| formula | system | theory | remark | distance from Cl to P (the 2nd nearest P) [Å] | stretching force constant between Cl and P (the 2nd nearest P) [eV/Å²] |
|---|---|---|---|---|---|
| cubic BP | Cl interstitial defect, charge state +1 | HSE06 | from a small supercell, whose images affect the defect strongly | 2.35 | 7.5 |